[DFT-r2SCAN] UCu₂Si₂ (101) (I4/mmm, tetragonal), terminated by U over Cu: vacuum work function = 2.46 eV
[DFT-r2SCAN] hexagonal perovskite Ba₃NiIr₂O₉ (0001), terminated by BaO₃ over Ir: vacuum work function = 3.93 eV
[r²SCAN+rVV10] Ba₂Sc₂Bi₂S (101) (I4/mmm, tetragonal), terminated by ScS over Ba: vacuum work function = 2.59 eV
[DFT-r2SCAN] Y₂RhGa₃ (100) (Cm, monoclinic), terminated by a half-occupied layer of Y over Y and RhGa: vacuum work function = 2.96 eV
[DFT-r2SCAN] VFe₄AlSi₂ (0001) (R-3m, rhombohedral), terminated by Fe over Si: vacuum work function = 3.89 eV
[DFT-r2SCAN] Fe₅Co₆Al (011) (Immm, orthorhombic), terminated by a half-occupied layer of Al over Co: vacuum work function = 4.05 eV
[DFT-r2SCAN] LaGe₅ (011) (Immm, orthorhombic), terminated by a half-occupied layer of La over Ge: vacuum work function = 2.84 eV
[r²SCAN+rVV10] AuTaTe₅ (021) (Cmcm, orthorhombic), terminated by Te over Te, Ta and Te: vacuum work function = 4.97 eV
[DFT-r2SCAN] Ni₃Tl₂S₂ (01-12) (R-3m, rhombohedral), terminated by S over 2 Ni: vacuum work function = 5.56 eV
[DFT-r2SCAN] Li4TaO5 (I4/m), (100) surface, ending in Li over O: vacuum work function = 5.76 eV
[DFT-r2SCAN] Pu₂Pt₂In (110) (P4/mbm, tetragonal), terminated by a half-occupied layer of Pu over Pt: vacuum work function = 3.17 eV
[DFT-r2SCAN] La2Mg4RhIr (Amm2), (001) surface, ending in half a plane of La over 2 Mg: vacuum work function = 3.02 eV
[DFT-r2SCAN] Mg2Ir5SiB2 (P4/mbm), (210) surface, ending in Mg over Mg2Ir3Si: vacuum work function = 4.32 eV
[DFT-r2SCAN] C14 ZrAl₂ (10-11), terminated by a half-occupied layer of Zr over ZrAl: vacuum work function = 3.76 eV
[DFT-r2SCAN] Ba₇Al₁₃ (10-10) (P-3m1, trigonal), terminated by Ba₃Al over 2 Al: vacuum work function = 2.12 eV
[DFT-r2SCAN] Nb₂NiP (10-1) (P2₁/m, monoclinic), terminated by Ni over Nb: vacuum work function = 4.53 eV
[DFT-r2SCAN] ZrAuIn (F-43m), (311) surface, ending in half a plane of Au over In: vacuum work function = 4.07 eV
[DFT-r2SCAN] MnS₂ (010) (Pnnm, orthorhombic), terminated by S over Mn: vacuum work function = 5.86 eV
[DFT-r2SCAN] delafossite PdRhO₂ (10-11), terminated by a half-occupied layer of Rh over O: vacuum work function = 4.82 eV
[DFT-r2SCAN] Cu2CdGeSe3S (Cm), (010) surface, ending in CdGeSeS over CuSe: vacuum work function = 5.24 eV
[DFT-r2SCAN] V2CP MAX phase (P63/mmc), (0001) surface, ending in half a plane of P over V: vacuum work function = 5.59 eV
[DFT-r2SCAN] La₆N₃SeS₂ (100) (C2/m, monoclinic), terminated by La over NSe: vacuum work function = 2.16 eV
[DFT-r2SCAN] MnCo₅Al₄ (100) (P4/mmm, tetragonal), terminated by MnAl₄ over 5 Co: vacuum work function = 3.63 eV
[r²SCAN+rVV10] Cu₂HgGeTeSe₃ (110) (Cm, monoclinic), terminated by Se over Cu: vacuum work function = 5.85 eV
[DFT-r2SCAN] BaMg2Ag4 (I4/mmm), (101) surface, ending in Ba over Mg: vacuum work function = 2.06 eV
[DFT-r2SCAN] NdRh3C (Pm-3m), (111) surface, ending in C over NdRh3: vacuum work function = 3.95 eV
[DFT-r2SCAN] CaPtGa2 (Cmcm), (021) surface, ending in Ca over Ga: vacuum work function = 3.30 eV
[DFT-r2SCAN] LaMnCoGe2 (I-4m2), (101) surface, ending in Ge over Co: vacuum work function = 4.58 eV
[DFT-r2SCAN] Bi₁₂NiO₂₀ (100) (I23, cubic), terminated by 2 O over Bi₂O₂: vacuum work function = 5.36 eV
[DFT-r2SCAN] fluorite-type PtGa₂ (100) (Fm-3m, cubic), terminated by 2 Ga over Pt: vacuum work function = 3.82 eV
[DFT-r2SCAN] V2GeC (P63/mmc), (0001) surface, ending in V over C: vacuum work function = 4.65 eV
[DFT-r2SCAN] ScAu₃ (100) (Pmmn, orthorhombic), terminated by ScAu₃ over ScAu₃: vacuum work function = 4.43 eV